Relaxed structures from a DFT study of these cases:
- an O vacancy with added F near the interface of SiO2 on the polar faces of Al0.25Ga0.75N
- an O vacancy near the interface of SiO2 on the polar faces of Al0.25Ga0.75N

They can include metastable forms and reference structures, such as a clean host or a free molecule. Learned potentials proposed many of the starting structures, and made any amorphous part.

A periodic cell (Al20FGa59H6N75O72Si33, charge -1), relaxed in r2SCAN:
266
Lattice="11.4786 0 0 -0.4415 11.4701 0 0.8757 -0.6175 24.9292" pbc="T T T"
N 8.499 7.188 0.494
N 2.301 8.85 0.451
N 4.632 11.077 0.582
N 9.411 4.167 0.684
N 6.248 4.906 0.748
N 3.304 5.729 0.724
N 0.166 6.454 0.712
N 5.428 7.949 0.687
N 10.76 9.576 0.848
N 7.794 10.344 0.842
N 1.886 0.426 0.876
N 10.383 1.143 0.927
N 7.234 1.918 0.867
N 1.044 3.405 0.852
N 4.145 2.709 0.952
Ga 10.3 7.723 1.242
Ga 4.102 9.316 1.222
Ga 3.756 0.861 1.314
Ga 11.163 4.708 1.349
Ga 8.04 5.417 1.263
Ga 1.928 7.042 1.278
Ga 7.228 8.532 1.312
Al 1.058 10.077 1.293
Ga 6.799 0.099 1.355
Ga 9.023 2.403 1.413
Ga 2.798 3.985 1.434
Al 5.03 6.188 1.383
Al 9.494 10.868 1.445
Al 0.602 1.668 1.466
Ga 5.921 3.183 1.508
N 8.053 5.461 3.246
N 10.291 7.733 3.215
N 4.126 9.24 3.221
N 1.12 9.995 3.203
N 6.793 0.102 3.301
N 3.747 0.868 3.283
N 0.644 1.659 3.324
N 11.187 4.701 3.289
N 5.027 6.232 3.281
N 1.991 7.025 3.259
N 7.178 8.499 3.257
N 9.462 10.81 3.312
N 8.992 2.418 3.352
N 5.929 3.219 3.417
N 2.828 4.009 3.363
Ga 1.971 0.343 3.883
Ga 10.343 1.137 3.943
Ga 9.41 4.222 3.939
Al 6.34 4.988 3.935
Al 3.284 5.76 3.917
Ga 0.181 6.493 3.884
Ga 8.532 7.235 3.903
Al 5.445 8.002 3.874
Al 2.403 8.774 3.89
Ga 10.799 9.515 3.872
Ga 7.68 10.289 3.927
Ga 4.594 11.036 3.927
Ga 7.229 1.885 3.98
Ga 4.143 2.665 3.959
Ga 1.051 3.449 3.957
N 1.973 0.355 5.818
N 6.355 4.983 5.828
N 3.264 5.765 5.814
N 8.548 7.257 5.85
N 5.445 8.039 5.781
N 2.436 8.75 5.809
N 10.8 9.526 5.809
N 10.347 1.129 5.869
N 7.218 1.848 5.91
N 4.145 2.659 5.894
N 1.025 3.46 5.881
N 9.469 4.226 5.881
N 0.212 6.461 5.85
N 7.649 10.323 5.875
N 4.63 11.021 5.886
Al 1.956 6.992 6.423
Al 6.795 0.097 6.504
Ga 3.732 0.848 6.499
Ga 0.651 1.634 6.48
Ga 9.007 2.408 6.478
Ga 5.929 3.195 6.512
Ga 2.811 3.969 6.472
Al 11.212 4.707 6.469
Ga 8.11 5.477 6.539
Ga 5.042 6.261 6.516
Ga 10.329 7.757 6.469
Ga 7.207 8.522 6.516
Al 4.176 9.269 6.462
Ga 1.083 10.047 6.458
Ga 9.458 10.795 6.465
N 1.964 6.964 8.314
N 6.798 0.115 8.393
N 3.722 0.889 8.45
N 0.706 1.588 8.406
N 9.005 2.393 8.39
N 2.853 3.925 8.403
N 11.219 4.671 8.351
N 10.308 7.78 8.404
N 4.227 9.245 8.37
N 1.106 10.11 8.403
N 9.475 10.786 8.384
N 5.905 3.232 8.464
N 8.073 5.453 8.491
N 5.101 6.256 8.505
N 7.175 8.494 8.468
Ga 0.149 6.477 8.946
Ga 2.416 8.773 8.896
Ga 10.364 1.112 8.996
Al 4.156 2.679 8.966
Ga 9.454 4.168 9.042
Ga 3.312 5.696 9.039
Al 1.999 0.375 9.062
Ga 7.244 1.9 9.059
Ga 1.072 3.39 9.062
Ga 8.551 7.261 9.127
Ga 10.809 9.559 9.094
Ga 7.709 10.298 9.057
Ga 4.614 11.049 9.072
Al 6.356 4.957 9.155
Al 5.469 8.021 9.169
N 4.134 2.725 10.801
N 2.41 8.688 10.805
N 10.386 1.185 10.861
N 0.194 6.493 10.865
N 7.743 10.301 10.944
N 2.042 0.387 10.998
N 7.299 1.898 11.022
N 1.055 3.319 11.006
N 9.471 4.104 10.963
N 3.246 5.735 11.02
N 10.877 9.577 11.032
N 6.348 4.932 11.116
N 8.572 7.258 11.067
N 4.586 11.018 11.076
Al 1.915 6.969 11.163
N 5.387 8.079 11.156
Ga 3.842 0.995 11.538
Al 9.083 2.34 11.505
Ga 11.253 4.683 11.523
Ga 6.878 0.075 11.64
Al 0.602 1.533 11.609
Ga 5.863 3.073 11.603
Al 3.969 9.313 11.632
Ga 1.195 10.038 11.569
Ga 2.8 3.907 11.667
Ga 8.195 5.427 11.668
Ga 10.378 7.787 11.733
Ga 7.278 8.588 11.74
Ga 5.013 6.23 11.815
Ga 9.514 10.885 11.797
O 5.093 1.935 13.053
O 2.524 9.632 13.075
O 11.826 0.961 13.239
F 9.281 2.008 13.242
H 2.882 3.844 13.185
O 11.41 5.159 13.262
H 10.582 7.859 13.252
O 7.096 -0.042 13.417
O 8.697 5.237 13.387
O 7.497 8.899 13.529
O 4.975 6.07 13.648
Si 10.36 0.543 13.967
Si 10.098 5.212 14.181
Si 7.449 10.327 14.3
Si 5.212 2.281 14.654
O 6.386 3.433 14.725
O 3.381 7.8 14.726
Si 2.871 9.321 14.671
O 4.058 10.38 14.838
O 8.905 10.922 14.772
Si 4.159 6.397 14.998
O 3.744 2.761 15.132
O 10.131 3.908 15.125
O 10.116 6.498 15.198
O 2.992 5.284 15.274
O 10.7 1.379 15.373
O 5.646 1.085 15.647
O 1.155 3.264 15.619
O 6.538 10.212 15.662
Si 2.677 3.776 15.8
O 1.747 9.504 15.811
Si 11.076 2.854 15.882
O 7.748 5.568 15.894
Si 5.137 10.958 15.889
Si 7.117 4.056 16.041
Si 8.938 6.651 16.273
O 5.063 6.565 16.374
O 8.585 8.239 16.459
O 8.123 2.973 16.685
O 10.845 9.676 16.66
O 5.916 4.227 17.127
Si 0.878 9.403 17.18
Si 9.371 9.403 17.286
O 2.942 3.764 17.381
O 4.548 10.61 17.353
O 10.625 2.967 17.467
O 8.475 10.72 17.578
Si 5.578 5.71 17.682
O 9.454 6.197 17.743
O 1.004 7.954 17.94
Si 9.083 2.91 17.997
O 1.358 10.552 18.249
O 6.906 6.207 18.52
Si 3.07 4.593 18.738
O 4.368 5.571 18.741
O 8.833 1.556 18.83
O 9.746 8.901 18.799
Si 5.221 -0.42 18.887
Si 8.355 0.024 18.895
O 1.779 5.55 18.933
Si 8.434 5.729 18.909
O 6.769 -0.05 19.039
O 8.628 4.119 19.001
O 4.38 0.943 19.15
Si 1.343 7.068 19.274
Si 1.571 -0.395 19.783
O 3.241 3.433 19.843
O 4.352 9.782 19.821
O 2.594 7.779 20.013
O 2.005 1.142 20.056
Si 3.471 1.865 20.131
Si 9.819 9.825 20.134
O 8.508 10.754 20.218
O 11.058 10.86 20.151
O 8.897 6.417 20.294
O 11.554 6.903 20.29
Si 3.191 9.101 20.724
O 1.998 10.192 20.824
Si 10.147 7.116 21.049
O 9.933 8.706 21.28
O 4.272 1.915 21.536
O 5.79 -0.225 22.069
O 3.616 8.675 22.24
Si 5.231 1.18 22.59
O 10.097 6.477 22.572
O 5.357 4.209 23.23
O 6.142 8.657 23.154
O 11.483 4.293 23.279
O 2.759 4.721 23.348
O 1.543 7.328 23.256
O 10.214 1.926 23.378
O 6.434 1.957 23.36
O 8.784 4.106 23.38
O 7.4 6.27 23.4
O 1.562 0.893 23.5
O 4.682 6.628 23.543
Ga 6.022 10.4 23.512
O 8.212 -0.547 23.558
O 8.729 8.345 23.583
Si 2.691 8.392 23.563
O 10.346 10.359 23.603
O 4.143 0.646 23.748
Ga 7.022 3.732 23.731
Ga 1.192 5.585 23.688
Si 8.957 6.76 23.688
O 1.997 9.875 23.688
Si 10.216 3.471 23.797
Si 6.153 7.258 23.84
Ga 11.294 0.6 23.879
Si 4.21 5.093 23.853
Si 2.723 -0.046 24.049
Si 8.873 9.875 23.999
H 8.076 1.272 24.77
H 1.949 2.776 24.756
H 11.583 9.049 24.757
H 5.119 2.134 24.868

A periodic cell (Al20FGa59H6N75O72Si33, charge +1), relaxed in HSE06:
266
Lattice="11.4786 0 0 -0.4415 11.4701 0 0.8757 -0.6175 24.9292" pbc="T T T"
N 8.499 7.173 0.497
N 2.306 8.833 0.462
N 4.63 11.06 0.603
N 9.409 4.152 0.702
N 3.3 5.711 0.734
N 0.168 6.44 0.724
N 5.426 7.929 0.702
N 6.244 4.888 0.76
N 1.888 0.409 0.886
N 10.376 1.13 0.949
N 7.23 1.9 0.888
N 1.04 3.388 0.868
N 10.761 9.559 0.862
N 7.789 10.318 0.866
N 4.139 2.689 0.968
Ga 10.299 7.708 1.239
Ga 4.099 9.297 1.222
Ga 3.752 0.843 1.321
Ga 11.16 4.693 1.35
Ga 8.034 5.403 1.255
Ga 1.928 7.028 1.275
Ga 7.224 8.507 1.312
Al 1.059 10.059 1.289
Ga 6.798 0.08 1.361
Ga 9.018 2.389 1.419
Ga 2.794 3.968 1.434
Al 5.025 6.169 1.383
Al 9.493 10.851 1.448
Al 0.598 1.649 1.47
Ga 5.914 3.166 1.512
N 10.281 7.717 3.223
N 4.114 9.224 3.229
N 1.109 9.979 3.212
N 6.782 0.085 3.317
N 3.734 0.851 3.298
N 0.632 1.64 3.336
N 11.175 4.687 3.299
N 8.042 5.446 3.25
N 5.013 6.215 3.287
N 1.979 7.009 3.266
N 7.167 8.481 3.266
N 9.451 10.792 3.325
N 8.981 2.402 3.367
N 5.916 3.202 3.427
N 2.814 3.994 3.372
Ga 1.958 0.324 3.875
Ga 10.331 1.12 3.933
Ga 4.128 2.651 3.948
Ga 1.037 3.434 3.948
Ga 9.397 4.208 3.928
Al 6.327 4.973 3.921
Al 3.269 5.746 3.909
Ga 0.172 6.479 3.873
Ga 8.519 7.217 3.891
Al 5.43 7.985 3.863
Al 2.393 8.755 3.883
Ga 10.79 9.497 3.862
Ga 7.667 10.27 3.916
Ga 4.58 11.016 3.918
Ga 7.217 1.87 3.972
N 1.947 0.338 5.828
N 6.333 4.97 5.823
N 3.241 5.752 5.816
N 8.53 7.24 5.85
N 5.423 8.022 5.78
N 2.414 8.735 5.815
N 10.782 9.509 5.819
N 10.326 1.109 5.879
N 7.2 1.837 5.916
N 4.121 2.644 5.894
N 1.003 3.439 5.885
N 9.447 4.21 5.884
N 0.194 6.447 5.854
N 7.632 10.305 5.884
N 4.605 11.005 5.889
Ga 2.789 3.955 6.447
Al 11.192 4.692 6.447
Al 1.936 6.977 6.414
Ga 10.31 7.736 6.445
Al 4.153 9.251 6.443
Ga 1.068 10.028 6.44
Ga 9.439 10.776 6.444
Al 6.77 0.083 6.475
Ga 3.707 0.836 6.474
Ga 0.628 1.618 6.464
Ga 8.988 2.395 6.455
Ga 5.902 3.186 6.48
Ga 8.086 5.461 6.511
Ga 5.018 6.245 6.491
Ga 7.181 8.499 6.484
N 11.192 4.66 8.339
N 1.94 6.954 8.324
N 6.763 0.105 8.38
N 3.681 0.877 8.439
N 0.659 1.571 8.423
N 8.984 2.381 8.393
N 5.872 3.223 8.444
N 2.819 3.913 8.388
N 10.283 7.76 8.398
N 4.193 9.227 8.363
N 1.082 10.088 8.412
N 9.448 10.764 8.402
N 8.044 5.439 8.475
N 5.07 6.241 8.493
N 7.142 8.472 8.456
Ga 10.326 1.104 8.947
Al 4.122 2.67 8.931
Ga 0.129 6.459 8.919
Ga 2.397 8.754 8.895
Al 1.967 0.36 9.038
Ga 7.201 1.904 9.002
Ga 1.046 3.389 9.022
Ga 9.426 4.171 9.002
Ga 3.289 5.677 9.017
Ga 10.804 9.516 9.036
Ga 7.65 10.271 8.97
Ga 4.566 11.033 9.019
Al 6.325 4.948 9.128
Ga 8.521 7.237 9.096
Al 5.431 7.999 9.14
N 4.092 2.716 10.771
N 0.164 6.486 10.847
N 2.375 8.679 10.832
N 10.304 1.12 10.897
N 9.447 4.095 10.936
N 7.686 10.282 10.899
N 1.992 0.379 11.003
N 7.259 1.909 10.976
N 0.998 3.305 10.975
N 3.213 5.715 11.005
N 8.542 7.239 11.046
N 10.852 9.562 11.049
N 4.542 11.015 11.027
N 6.319 4.925 11.095
Al 1.889 6.947 11.145
N 5.353 8.073 11.14
Al 9.012 2.364 11.424
Ga 9.444 10.791 11.374
Ga 6.796 0.1 11.524
Ga 3.808 0.993 11.491
Al 0.576 1.544 11.539
Ga 11.222 4.683 11.504
Ga 5.814 3.084 11.575
Ga 2.76 3.89 11.64
Al 3.948 9.319 11.642
Ga 1.202 10.03 11.562
Ga 8.155 5.409 11.652
Ga 10.344 7.727 11.726
Ga 7.22 8.534 11.682
Ga 4.974 6.213 11.797
O 5.074 1.991 13.031
O 2.642 9.729 13.088
O 11.71 1.008 13.183
H 2.798 3.772 13.163
O 11.377 5.16 13.24
H 10.542 7.855 13.247
O 7.058 0.036 13.29
F 9.333 2.048 13.261
O 8.689 5.205 13.362
O 7.514 8.96 13.442
O 4.979 6.056 13.624
O 9.098 11.041 13.887
Si 10.393 0.947 14.063
Si 7.491 10.428 14.076
Si 10.077 5.235 14.171
Si 5.195 2.286 14.642
O 3.282 7.717 14.623
Si 2.978 9.289 14.671
O 6.38 3.417 14.766
O 4.345 10.101 14.876
Si 4.137 6.373 14.962
O 3.723 2.735 15.138
O 10.15 3.935 15.13
O 2.992 5.246 15.23
O 10.088 6.517 15.179
O 10.641 1.471 15.535
O 5.599 1.032 15.561
O 6.857 10.465 15.567
O 1.154 3.261 15.686
Si 2.693 3.772 15.825
O 1.866 9.55 15.81
O 7.737 5.597 15.872
Si 5.32 10.93 15.863
Si 11.078 2.993 16.023
Si 7.103 4.091 16.064
O 5.032 6.59 16.333
Si 8.933 6.661 16.287
O 8.645 8.261 16.502
O 10.919 9.655 16.637
O 8.133 3.035 16.722
O 5.909 4.284 17.138
Si 0.962 9.393 17.167
Si 9.473 9.389 17.342
O 4.818 10.574 17.343
O 2.968 3.806 17.39
O 10.604 3.119 17.566
O 8.614 10.743 17.595
Si 5.569 5.777 17.667
O 9.441 6.164 17.738
O 1.071 7.937 17.912
Si 9.047 2.985 18.071
O 1.422 10.541 18.232
O 6.902 6.288 18.483
O 4.372 5.642 18.73
O 8.877 1.588 18.83
Si 3.116 4.615 18.76
O 9.868 8.915 18.838
Si 5.354 -0.455 18.901
Si 8.466 0.038 18.923
Si 8.406 5.782 18.927
O 1.811 5.543 18.981
O 6.892 -0.079 19.108
O 4.488 0.9 19.123
O 8.546 4.168 19.067
Si 1.372 7.07 19.28
Si 1.677 -0.376 19.761
O 3.38 3.429 19.809
O 4.444 9.735 19.795
O 2.099 1.17 19.967
O 2.604 7.81 20.011
Si 3.579 1.853 20.087
Si 9.94 9.846 20.174
O 8.648 10.795 20.235
O 11.181 10.867 20.174
O 8.893 6.5 20.278
O 11.562 6.908 20.267
Si 3.264 9.103 20.719
O 2.133 10.254 20.804
Si 10.17 7.134 21.053
O 10.013 8.726 21.313
O 4.334 1.891 21.509
O 5.803 -0.242 22.1
O 3.637 8.658 22.24
Si 5.246 1.165 22.604
O 10.087 6.468 22.557
O 5.368 4.213 23.234
O 6.145 8.64 23.183
O 11.479 4.293 23.303
O 1.569 7.308 23.266
O 10.218 1.921 23.399
O 6.432 1.95 23.386
O 8.788 4.106 23.407
O 2.768 4.698 23.362
O 7.4 6.258 23.411
O 1.557 0.871 23.531
Ga 6.031 10.38 23.534
O 8.216 -0.564 23.598
O 4.677 6.62 23.565
O 8.733 8.329 23.591
Si 2.713 8.374 23.563
O 4.136 0.65 23.747
Ga 7.025 3.721 23.734
Ga 1.208 5.568 23.695
Si 8.956 6.743 23.685
O 2.025 9.858 23.697
O 10.346 10.344 23.654
Si 10.218 3.464 23.812
Ga 11.289 0.59 23.895
Si 4.216 5.081 23.86
Si 6.153 7.238 23.854
Si 8.873 9.853 24.025
Si 2.729 -0.06 24.056
H 8.07 1.253 24.793
H 1.943 2.749 24.774
H 11.581 9.044 24.772
H 5.114 2.107 24.884

A periodic cell (Al20FGa59H6N75O72Si33, net moment 1 μB), relaxed in HSE06:
266
Lattice="11.4786 0 0 -0.4415 11.4701 0 0.8757 -0.6175 24.9292" pbc="T T T"
N 8.492 7.175 0.494
N 2.301 8.832 0.457
N 4.623 11.059 0.595
N 9.404 4.152 0.69
N 3.298 5.709 0.724
N 0.164 6.437 0.714
N 5.421 7.928 0.693
N 6.24 4.886 0.752
N 1.88 0.407 0.884
N 10.371 1.131 0.941
N 7.223 1.9 0.88
N 1.036 3.386 0.86
N 10.754 9.555 0.854
N 7.781 10.32 0.859
N 4.135 2.687 0.962
Ga 10.294 7.704 1.238
Ga 4.094 9.295 1.221
Ga 3.746 0.841 1.321
Ga 11.155 4.69 1.346
Ga 8.029 5.401 1.255
Ga 1.924 7.024 1.273
Ga 7.218 8.508 1.311
Al 1.052 10.056 1.288
Ga 6.79 0.08 1.361
Ga 9.011 2.389 1.415
Ga 2.79 3.966 1.433
Al 5.021 6.167 1.381
Al 9.487 10.85 1.442
Al 0.592 1.648 1.47
Ga 5.908 3.165 1.511
N 8.037 5.435 3.243
N 10.277 7.706 3.214
N 4.11 9.216 3.221
N 1.106 9.97 3.204
N 6.774 0.079 3.309
N 3.73 0.845 3.291
N 0.628 1.634 3.33
N 11.171 4.677 3.29
N 5.01 6.206 3.281
N 1.976 6.998 3.258
N 7.162 8.472 3.257
N 9.447 10.784 3.313
N 8.975 2.396 3.356
N 5.91 3.196 3.421
N 2.811 3.985 3.366
Ga 1.954 0.317 3.875
Ga 10.325 1.113 3.93
Ga 9.393 4.199 3.931
Al 6.323 4.964 3.927
Al 3.267 5.735 3.912
Ga 0.168 6.467 3.875
Ga 8.514 7.207 3.89
Al 5.425 7.976 3.863
Al 2.389 8.744 3.881
Ga 10.784 9.487 3.857
Ga 7.661 10.262 3.913
Ga 4.574 11.008 3.92
Ga 7.212 1.863 3.973
Ga 4.124 2.642 3.954
Ga 1.034 3.426 3.95
N 1.946 0.325 5.818
N 6.332 4.955 5.824
N 3.241 5.732 5.815
N 0.192 6.427 5.847
N 8.525 7.222 5.838
N 5.419 8.006 5.772
N 2.413 8.716 5.805
N 10.778 9.492 5.802
N 10.322 1.099 5.864
N 7.194 1.825 5.907
N 4.118 2.629 5.896
N 1.001 3.427 5.88
N 9.445 4.197 5.878
N 7.624 10.291 5.867
N 4.599 10.991 5.883
Al 1.934 6.958 6.414
Ga 10.304 7.719 6.442
Al 4.152 9.235 6.444
Ga 1.063 10.013 6.432
Ga 9.434 10.763 6.437
Al 6.766 0.07 6.475
Ga 3.703 0.819 6.486
Ga 0.622 1.604 6.465
Ga 8.984 2.38 6.461
Ga 5.9 3.169 6.495
Ga 2.785 3.938 6.463
Al 11.188 4.672 6.457
Ga 8.085 5.445 6.524
Ga 5.018 6.23 6.502
Ga 7.18 8.484 6.483
N 11.188 4.629 8.345
N 1.939 6.927 8.315
N 6.758 0.091 8.366
N 0.658 1.551 8.405
N 8.976 2.361 8.384
N 2.815 3.889 8.401
N 10.276 7.731 8.38
N 7.141 8.447 8.438
N 4.196 9.207 8.358
N 1.082 10.068 8.385
N 9.442 10.745 8.367
N 3.679 0.854 8.45
N 5.868 3.203 8.454
N 8.044 5.414 8.483
N 5.07 6.221 8.497
Ga 0.121 6.435 8.918
Ga 2.393 8.734 8.881
Al 1.95 0.333 9.031
Ga 10.321 1.073 8.961
Ga 7.205 1.877 9.021
Al 4.122 2.648 8.95
Ga 1.038 3.353 9.05
Ga 9.422 4.137 9.027
Ga 3.289 5.655 9.027
Ga 10.789 9.501 9.027
Ga 7.655 10.253 8.977
Ga 4.58 11.009 9.03
Al 6.326 4.927 9.144
Ga 8.517 7.222 9.103
Al 5.44 7.984 9.151
N 4.093 2.682 10.794
N 0.165 6.445 10.838
N 2.383 8.645 10.804
N 10.316 1.114 10.861
N 7.658 10.254 10.864
N 1.967 0.34 10.992
N 7.263 1.879 10.985
N 1.002 3.265 11.006
N 9.44 4.062 10.964
N 3.217 5.689 11.014
N 8.536 7.224 11.049
N 10.863 9.51 10.971
N 4.543 10.989 11.045
N 6.319 4.903 11.108
Al 1.886 6.919 11.131
N 5.357 8.051 11.146
Ga 3.773 0.941 11.433
Al 9.029 2.307 11.454
Ga 11.22 4.652 11.519
Ga 1.172 9.978 11.527
Ga 6.826 0.061 11.561
Al 0.537 1.486 11.576
Ga 5.827 3.054 11.6
Al 3.939 9.283 11.63
Ga 9.444 10.759 11.571
Ga 2.759 3.863 11.66
Ga 8.161 5.396 11.665
Ga 10.35 7.73 11.697
Ga 7.239 8.553 11.71
Ga 4.984 6.203 11.805
O 5.144 2.047 13.081
O 2.589 9.649 13.064
O 11.664 0.904 13.218
H 2.815 3.788 13.186
O 11.39 5.164 13.248
H 10.573 7.835 13.217
O 7.126 0.039 13.327
F 9.331 1.968 13.302
O 8.701 5.239 13.382
O 7.531 8.978 13.476
O 5.001 6.103 13.642
Si 10.372 0.865 14.167
Si 10.094 5.271 14.18
Si 7.485 10.421 14.191
O 9.002 11.063 14.498
Si 5.244 2.36 14.675
O 3.429 7.835 14.728
Si 2.934 9.353 14.671
O 6.414 3.503 14.804
O 4.144 10.381 14.857
Si 4.205 6.439 14.999
O 3.767 2.817 15.161
O 10.165 3.997 15.171
O 10.109 6.564 15.183
O 3.03 5.34 15.267
O 5.669 1.135 15.631
O 10.763 1.545 15.556
O 6.669 10.359 15.602
O 1.196 3.385 15.713
Si 2.74 3.857 15.843
O 1.794 9.542 15.797
O 7.769 5.636 15.913
Si 5.22 11.013 15.88
Si 11.126 3.059 16.034
Si 7.146 4.129 16.107
Si 8.961 6.705 16.297
O 5.1 6.603 16.377
O 8.635 8.296 16.501
O 8.178 3.063 16.741
O 10.894 9.708 16.667
O 5.971 4.303 17.21
Si 0.933 9.426 17.175
Si 9.439 9.439 17.336
O 3.031 3.861 17.41
O 4.696 10.643 17.355
O 10.651 3.166 17.589
O 8.569 10.783 17.591
Si 5.613 5.797 17.716
O 9.476 6.224 17.755
O 1.047 7.975 17.93
Si 9.096 3.018 18.083
O 1.415 10.573 18.238
O 6.938 6.324 18.531
O 8.899 1.622 18.849
Si 3.14 4.662 18.784
O 4.411 5.672 18.78
O 9.819 8.952 18.838
Si 5.316 -0.393 18.901
Si 8.441 0.083 18.918
Si 8.448 5.818 18.94
O 1.831 5.591 18.983
O 6.861 -0.015 19.075
O 8.597 4.205 19.078
O 4.468 0.967 19.151
Si 1.378 7.112 19.287
Si 1.652 -0.345 19.765
O 3.346 3.475 19.848
O 4.43 9.801 19.815
O 2.072 1.202 19.985
O 2.616 7.854 20.005
Si 3.546 1.898 20.115
Si 9.905 9.881 20.169
O 8.609 10.825 20.234
O 11.151 10.901 20.163
O 8.922 6.523 20.303
O 11.583 6.949 20.293
Si 3.253 9.15 20.726
O 2.102 10.282 20.814
Si 10.188 7.173 21.071
O 10.008 8.765 21.314
O 4.297 1.915 21.541
O 5.8 -0.224 22.095
O 3.631 8.692 22.244
Si 5.23 1.174 22.609
O 10.107 6.5 22.574
O 5.371 4.23 23.22
O 6.139 8.645 23.174
O 11.474 4.295 23.29
O 1.577 7.304 23.252
O 10.217 1.924 23.385
O 6.416 1.959 23.39
O 8.784 4.107 23.392
O 2.767 4.699 23.352
O 7.4 6.265 23.402
O 1.553 0.871 23.523
Ga 6.02 10.385 23.528
O 8.206 -0.559 23.588
O 4.67 6.628 23.556
O 8.72 8.337 23.586
Si 2.709 8.378 23.562
O 10.336 10.349 23.65
Ga 7.021 3.728 23.733
Ga 1.205 5.567 23.689
Si 8.955 6.754 23.686
O 2.002 9.854 23.702
O 4.131 0.635 23.751
Si 10.213 3.466 23.803
Si 6.15 7.242 23.847
Ga 11.284 0.593 23.892
Si 4.213 5.086 23.852
Si 8.863 9.86 24.022
Si 2.718 -0.065 24.057
H 8.062 1.252 24.786
H 1.94 2.745 24.767
H 11.577 9.039 24.765
H 5.115 2.106 24.88
